Formula	Symmetry	Functional	Result
ordered ZnGa₀.₂₅Al₁.₇₅	P3̄m1	r2SCAN	NN Zn–Al separation 2.75 angstrom; NN Ga–Al separation 2.82 angstrom
Cu₂Mo₃O₁₂Yb	P2₁/m	r2SCAN+U	NN Mo–O separation 1.74 angstrom; NN Cu–O separation 1.93 angstrom; NN Yb–O separation 2.22 angstrom
NiCu6Zn	P4/mmm	r2SCAN	shortest Cu–Cu bond length 2.50 angstrom; NN Ni–Cu separation 2.51 angstrom; NN Cu–Zn separation 2.54 angstrom
La3Ag2In9	Immm	r2SCAN	shortest In–In bond length 2.85 angstrom; NN Ag–In separation 2.86 angstrom; NN La–Ag separation 3.42 angstrom; NN La–In separation 3.43 angstrom
ClK₂O₂	I4/mmm	r2SCAN	shortest O–O bond length 1.33 angstrom; NN K–O separation 2.86 angstrom; NN K–Cl separation 3.22 angstrom
Fe₁₁SiY	C2/m	r2SCAN	shortest Fe–Fe bond length 2.38 angstrom; NN Fe–Si separation 2.39 angstrom; NN Y–Fe separation 3.03 angstrom
ClF₂KMn	P4/mmm	r2SCAN+U	NN Mn–F separation 2.12 angstrom; NN Mn–Cl separation 2.54 angstrom; NN K–Cl separation 3.00 angstrom
BaGa₇Zn₅	Imm2	r2SCAN	shortest Zn–Zn bond length 2.61 angstrom; shortest Ga–Ga bond length 2.67 angstrom; NN Zn–Ga separation 2.72 angstrom; NN Ba–Ga separation 3.32 angstrom
MnRbSb	P4/nmm	r2SCAN+rVV10	NN Mn–Sb separation 2.80 angstrom; NN Rb–Sb separation 3.62 angstrom
Ag₅Sn₃Sr₂	Ibam	r2SCAN	NN Ag–Sn separation 2.69 angstrom; NN Sr–Ag separation 3.39 angstrom
B₂LaMn₂	I4/mmm	r2SCAN	NN Mn–B separation 2.08 angstrom; NN La–B separation 3.11 angstrom
cobaltarthurite (CoFe₂(AsO₄)₂(OH)₂·4H₂O)	-	r2SCAN+U	NN H–O separation 0.97 angstrom; NN As–O separation 1.67 angstrom; NN Fe–O separation 1.98 angstrom; NN Co–O separation 2.03 angstrom
C₃Ta₅Ti	C2/m	r2SCAN	NN Ta–C separation 2.13 angstrom; NN Ti–C separation 2.13 angstrom
Ce₃Rh₂Si₂	Pbcm	r2SCAN	NN Rh–Si separation 2.50 angstrom; NN Ce–Rh separation 2.87 angstrom; NN Ce–Si separation 3.02 angstrom
RbHg2RuBr8	P-1	r2SCAN+rVV10	NN Ru–Br separation 2.49 angstrom; NN Hg–Br separation 2.54 angstrom; NN Rb–Br separation 3.48 angstrom
Rh₄Si₁₀Y₅	P4/mbm	r2SCAN	shortest Si–Si bond length 2.36 angstrom; NN Rh–Si separation 2.37 angstrom; NN Y–Si separation 2.89 angstrom
Ba₂Pt₄Sb₃Zn	P4̄m2	r2SCAN	NN Pt–Sb separation 2.66 angstrom; NN Pt–Zn separation 2.66 angstrom; NN Ba–Zn separation 3.51 angstrom
hcp Ag	P63/mmc	r2SCAN	shortest Ag–Ag bond length 2.90 angstrom
Br₉Nb₃Tl₂	C2/m	r2SCAN+rVV10	NN Nb–Br separation 2.60 angstrom; NN Tl–Br separation 3.18 angstrom
Co₃La₆Te	P2₁/m	r2SCAN	NN La–Co separation 2.55 angstrom; NN La–Te separation 3.37 angstrom
GeNSc₄Si	Cmcm	r2SCAN	NN Sc–N separation 2.11 angstrom; NN Sc–Ge separation 2.78 angstrom; NN Sc–Si separation 2.78 angstrom
YGaTe3	Ama2	r2SCAN+rVV10	NN Ga–Te separation 2.58 angstrom; NN Y–Te separation 3.02 angstrom
K2CeBr4F2	C2/m	r2SCAN+rVV10	NN Ce–F separation 2.09 angstrom; NN K–F separation 2.74 angstrom; NN Ce–Br separation 2.82 angstrom
Ca2Mg5Ag3	Cmc21	r2SCAN	NN Mg–Ag separation 2.76 angstrom; NN Ca–Ag separation 3.05 angstrom